First-principles data

Calculations on the third intermediate in the aqueous cleavage of the Si-O bond of SiF3-OSi(OH)2F (a cluster model of SiO2) by H3PO4 (3 further explicit waters, etchant at 1 mol/L, associative path; at this point: adduct) with B3LYP-D4/C-PCM yield a Si–O_LG distance (LG: leaving group) of 1.904 Å.
With ωB97M-V/C-PCM//B3LYP-D4, we obtain for the aqueous cleavage of the Si-Si bond of Si(OSiH3)(SiH3)2-SiH3 (a cluster model of silicon under its native oxide) by HF2⁻ (3 further explicit waters, etchant at 1 mol/L, an alternative to the lowest path found, direct path with no adduct) (remark: this method missed its lab check) an activation free energy at 25 °C (largest rise from the reactants or any earlier minimum) of 106.7 kJ mol⁻¹.
With binary-encounter-Bethe (BEB) theory on Hartree-Fock orbitals with an ωB97M-V threshold, we obtain for gaseous MgH(iPr) (name: hydrido(isopropyl)magnesium) (remark: not checked against measurements) a total electron-impact ionization cross section Q_ion(70 eV) of 12.1 Å², a total electron-impact ionization cross section Q_ion(100 eV) of 11.4 Å², a total electron-impact ionization cross section Q_ion(200 eV) of 8.68 Å², a total electron-impact ionization cross section Q_ion(500 eV) of 4.92 Å² and a total electron-impact ionization cross section Q_ion(1000 eV) of 2.94 Å².
With transition-state theory on r2SCAN+rVV10 (no better than guessing on published processes), we obtain for the initial uptake of bis(tert-butylimido)bis(dimethylamido)molybdenum after the inhibitor pyridine (100 Pa; a layer with a one-molecule gap in each cell wherever it stays) on bare TiN(100) versus amorphous SiO2 with 4.1 OH per nm² (precursor at 10 Pa) (remark: this method missed its lab check on sticking probabilities; first steps on ideal surfaces, not a film's selectivity; one patch of a glass that a learned potential made; the limits are for a further step that takes 1 s or no time; the slab has a lower form; this approach missed its lab check on selectivity; uptake on SiO2 may be too high; uptake on TiN(100) is rough) a lower-bound log₁₀ uptake-rate ratio, TiN(100)/SiO2, at 150 °C of -26.9, a lower-bound log₁₀ uptake-rate ratio, TiN(100)/SiO2, at 250 °C of -26.2, a lower-bound log₁₀ uptake-rate ratio, TiN(100)/SiO2, at 350 °C of -25.6, an upper bound on log10(r_TiN(100)/r_SiO2) at 150 °C of -18.2, an upper bound on log10(r_TiN(100)/r_SiO2) at 250 °C of -16.9 and an upper bound on log10(r_TiN(100)/r_SiO2) at 350 °C of -15.9.
With ωB97X-D3(BJ), we obtain for gaseous Ga(NEt2)3⁺ (doublet, cation of: tris(diethylamido)gallium) a minimum center–ligand bond length r(Ga–N) of 1.793 Å, a max. central atom-ligand distance d(Ga-N) of 2.010 Å, a smallest N–Ga–N bond angle of 107 deg and a largest N–Ga–N bond angle of 146 deg.
Calculations on the gas-phase ligand exchange Ru(CH3)Cp(CO)2 + SiH2Cl2 → RuCpCl(CO)2 + SiH2ClCH3 with transition-state theory with Eckart tunneling on r2SCAN-D4//ωB97X-D3(BJ) (remark: not checked against measurements; part of the path wasn't followed, so the barrier may be higher) yield a log10(k∞/cm³ molecule⁻¹ s⁻¹) at 100 °C of -34.6, a log10(k∞/cm³ molecule⁻¹ s⁻¹) at 200 °C of -30.4, a log10(k∞/cm³ molecule⁻¹ s⁻¹) at 300 °C of -27.7 and a log10(k∞/cm³ molecule⁻¹ s⁻¹) at 400 °C of -25.8.
With ωB97M-V/C-PCM//B3LYP-D4, we obtain for the aqueous cleavage of the Si-N bond of Si(SiH3)(NH2)2-NHSiH3 (a cluster model of silicon-rich nitride) by HF with H3O⁺ (3 further explicit waters, etchant at 1 mol/L, its parts already together, associative path) (remark: this method missed its lab check) a ΔG of the reactant complex vs. separated reactants (25 °C) of -26.7 kJ mol⁻¹, a Gibbs energy change from the separated reactants to the first intermediate (adduct) at 25 °C of -108.0 kJ mol⁻¹, a G_rel(TS2) at 25 °C (Si–O bond making, isolated reactants = 0) of -76.8 kJ mol⁻¹, a ΔG of the second intermediate vs. separated reactants (adduct, 25 °C) of -76.9 kJ mol⁻¹, a Gibbs energy ΔG at 25 °C of the third intermediate (an adduct) referenced to infinitely separated reactants of -64.3 kJ mol⁻¹ and a ΔG(TS4) vs. separated reactants (2 H transfers, 25 °C) of -62.8 kJ mol⁻¹.
With rev-vdW-DF2, we obtain for splitting of CHOH* into co-products CH* and OH* on the (0001) face of ruthenium (remark: not checked against measurements) a ΔrE for separately adsorbed species of -1.23 eV.